DFT results

We ran PBE0-D3(BJ) on gaseous CoCl2(NHMe2) and found that its dipole moment is 5.97 D, its HOMO energy is -7.53 eV, its calculated HOMO-LUMO gap is 5.02 eV, its zero-point energy is 257.4 kJ/mol, its standard entropy at 298 K is 418 J/(mol K) and its harmonic wavenumber of the strongest infrared band is 449 cm-1.

We ran scalar-relativistic r²SCAN on a free pair of neutral chromium and tin atoms (lowest electronic state found, positive if the Sn end is positive) and found that its dipole moment (1.3 Å apart) is -2.15 D, its dipole moment (1.4 Å apart) is -0.33 D, its dipole moment (1.5 Å apart) is -0.75 D, its dipole moment (1.6 Å apart) is -1.15 D, its dipole moment (1.8 Å apart) is -1.81 D and its dipole moment (2 Å apart) is -2.34 D.

When gaseous [Lu(OMe)3]2 is calculated with PBE0-D3(BJ), the dipole moment is 0.01 D, the HOMO energy is -7.09 eV, the calculated HOMO-LUMO gap is 6.17 eV, the zero-point energy is 648.3 kJ/mol, the standard entropy at 298 K is 759 J/(mol K) and the harmonic wavenumber of the strongest infrared band is 1211 cm-1.

We ran PBE0-D3(BJ) on gaseous Ge(nPr)Cl3 and found that its dipole moment is 3.21 D, its HOMO energy is -8.86 eV, its calculated HOMO-LUMO gap is 7.54 eV, its zero-point energy is 258.8 kJ/mol, its standard entropy at 298 K is 429 J/(mol K) and its harmonic wavenumber of the strongest infrared band is 431 cm-1.